DFT results

monoclinic hafnium oxide, H_{i}–S_{O} complex, most stable configuration of each charge state by DD-r2SCAN (remark: not checked against measurements) → defect relaxation volume in charge state +3 at E_F = E_VBM 8.0 Å^3, relaxation volume at charge +3, Fermi level at the bottom of the conduction band 11.8 Å^3, formation energy shift per percent of tensile biaxial (001) strain, q = +3, at E_F = E_V -219 meV/%, slope of defect formation energy vs. tensile strain, uniaxial stress along [100], charge +3, Fermi level at the valence band edge 10 meV/%
α-quartz silica (space group P3221), K_{i}–Al_{Si} complex, most stable configuration of each charge state by DD-r2SCAN (remark: depends on the cell's size; not checked against measurements) → defect relaxation volume for q = 0 45.5 Å^3, formation energy sensitivity to equibiaxial tensile strain in the (001) plane for the defect with charge 0, ∂E_form/∂ε -213 meV/%, strain derivative of the defect formation energy for uniaxial stress along [100] (tensile strain positive), charge state 0, minimum over defect orientations -126 meV/%, rate of change of the formation energy with uniaxial-stress tensile strain along [100], q = 0, highest value over orientations -66 meV/%
argutite (germanium dioxide), Ga_{Ge}–Al_{Ge} complex, most stable configuration of each charge state by HSEsol (remark: not checked against measurements) → defect relaxation volume for q = 0 3.8 Å^3
hexagonal lanthanum oxide, Ge_{La}–Ge_{La} complex, most stable configuration of each charge state by r²SCAN (remark: not checked against measurements) → defect relaxation volume in charge state -2 at E_F = E_VBM 9.7 Å^3, relaxation volume at charge -2, Fermi level at the bottom of the conduction band 9.1 Å^3, formation energy shift per percent of tensile biaxial (001) strain, q = -2, at E_F = E_V -88 meV/%, strain derivative of the defect formation energy for uniaxial stress along [100] (tensile strain positive), charge state -2, E_F at the VBM, minimum over defect orientations -71 meV/%, maximum strain derivative of the defect formation energy over orientations, uniaxial tension along [100], charge state -2, Fermi level at the VBM 34 meV/%